Calculations on BiMnO(PO4) [P-1] (at 300 K) with r²SCAN+U yield an intragranular κ_lat along the a axis (grain size 100 nm) of 2.0 W m-1 K-1, a b-axis lattice thermal conductivity of a single 100 nm grain of 1.9 W m-1 K-1 and a phonon thermal conductivity in the c direction inside one 100 nm grain of 2.1 W m-1 K-1. Calculations on tetragonal InFeTeO6 [P4_2nm, no. 102] (at 300 K) with r²SCAN+U yield an intragranular κ_lat along the a axis (grain size 100 nm) of 8.5 W m-1 K-1, a b-axis lattice thermal conductivity of a single 100 nm grain of 8.5 W m-1 K-1 and a phonon thermal conductivity in the c direction inside one 100 nm grain of 7.0 W m-1 K-1. Calculations on rhombohedral NiFe2P3O12 [R-3c, no. 167] (at 600 K) with r²SCAN+U (remark: metallic, and in good metals electrons carry most of the heat; the lattice part leaves out scattering by electrons, so may be too high) yield an intragranular κ_lat along the a axis (grain size 100 nm) of 1.4 W m-1 K-1, a b-axis lattice thermal conductivity of a single 100 nm grain of 1.4 W m-1 K-1 and a phonon thermal conductivity in the c direction inside one 100 nm grain of 1.3 W m-1 K-1. With r2SCAN meta-GGA, we obtain for trigonal calcium magnesium zinc fluoride (CaMgZnF6) [P-31c, no. 163] (at 300 K) an intragranular κ_lat along the a axis (grain size 100 nm) of 4.4 W m-1 K-1, a b-axis lattice thermal conductivity of a single 100 nm grain of 4.4 W m-1 K-1 and a phonon thermal conductivity in the c direction inside one 100 nm grain of 3.3 W m-1 K-1. With r2SCAN meta-GGA, we obtain for Nd2WO6 [P212121] (at 600 K) an intragranular κ_lat along the a axis (grain size 100 nm) of 1.5 W m-1 K-1, a b-axis lattice thermal conductivity of a single 100 nm grain of 1.5 W m-1 K-1 and a phonon thermal conductivity in the c direction inside one 100 nm grain of 1.5 W m-1 K-1. With r²SCAN+U+rVV10, we obtain for InCrCl6 [C2] (at 300 K) an intragranular κ_lat along the a axis (grain size 100 nm) of 3.0 W m-1 K-1, a b-axis lattice thermal conductivity of a single 100 nm grain of 2.9 W m-1 K-1 and a phonon thermal conductivity in the c direction inside one 100 nm grain of 0.90 W m-1 K-1. Calculations on monoclinic calcium scandium telluride (CaSc2Te4) [P2/m, no. 10] (at 600 K) with r²SCAN+rVV10 yield an intragranular κ_lat along the a axis (grain size 100 nm) of 1.9 W m-1 K-1, a b-axis lattice thermal conductivity of a single 100 nm grain of 2.4 W m-1 K-1 and a phonon thermal conductivity in the c direction inside one 100 nm grain of 1.3 W m-1 K-1. Calculations on TaSe3 [P21/m] (at 300 K) with r²SCAN+rVV10 (remark: metallic, and in good metals electrons carry most of the heat; the lattice part leaves out scattering by electrons, so may be too high) yield an intragranular κ_lat along the a axis (grain size 100 nm) of 0.47 W m-1 K-1, a b-axis lattice thermal conductivity of a single 100 nm grain of 5.7 W m-1 K-1 and a phonon thermal conductivity in the c direction inside one 100 nm grain of 0.91 W m-1 K-1.